Computed values

formula, symmetry, case, functional, result
MAX-phase Mo₂GaC, -, -0.8% uniaxial strain along [0001], r²SCAN, DOS within ~0.2 eV of E_F 0.536 states/eV per atom; E(ε) − E(0) 0.256 meV per atom; uniaxial normal stress (compression negative) -1.087 GPa
LiNbO3-type ZnGeO₃, -, "-2.4% biaxial strain in the (11-20) plane, other dimensions held", rigid-ion Morse (force field), E(ε) − E(0) 20.39 meV per atom; average in-plane stress (σ_xx + σ_yy)/2 (tensile > 0) -15.31 GPa
ZnTaNi2, P4/mmm, -, SevenNet-l3i5 (machine-learned potential), lowest q = 0 optical phonon frequency ν_opt (minus sign if imaginary) 88.98 cm^-1
GaAl₃P₃As, Pm, -, r²SCAN, electron effective mass m* 0.35 mₑ
Au₃AsSe₄, P4̄3m, -, HSE, enthalpy of formation 0.1 eV atom⁻¹
B2 MgLa, -, -, HSE, DOS within ~0.2 eV of E_F 0.874 states/eV per atom; ⟨v_F⟩ 3.842 10⁵ m/s; isotropic shear modulus μ (Hill approximation) 22.86 GPa; Young's modulus (Voigt–Reuss–Hill average) 55.96 GPa; C11 47.91 GPa; C12 26.75 GPa
Bi₂GeO₅, Cmc2₁, +3% biaxial strain in the (001) plane, GGA-PBEsol, E(ε) − E(0) 13.34 meV per atom; average in-plane stress (σ_xx + σ_yy)/2 (tensile > 0) 4.814 GPa
Nb2Co3Ge, P63/mmc, -, GGA-PBEsol, enthalpy of formation -0.4 eV atom⁻¹